DFT results

r²SCAN+D4+SOC run on Zn4S3Se [P-4m2, tetragonal], at 8 GPa finished: volume = 18.4 Å3/atom